DFT results

surface reaction CH3CH2OH_ads → CH2CH2OH_ads + H_ads on Ru(0001) with 5.9 × 10¹⁴ cm⁻² of preadsorbed CH3, A = 1.02 nm² by harmonic transition-state theory on RPBE//rev-vdW-DF2 -> log10 k_b (s⁻¹ per site, unit coverages) at 300 °C 5.2, log10 of the reactive sticking probability at 300 °C, assuming no blocking by the layer -17.5
reaction Ir(Cp)* → Ir(cyclo[CCHCHCHCH])* + H* on Ir(111) by harmonic transition-state theory on optB88-vdW//rev-vdW-DF2 (remark: the same calculation in rev-vdW-DF2 missed its lab check on barriers; an adsorbate's ring lies on the surface, and has nearly left its metal) -> log10 k_b (s⁻¹ per site, unit coverages) at 300 °C 6.8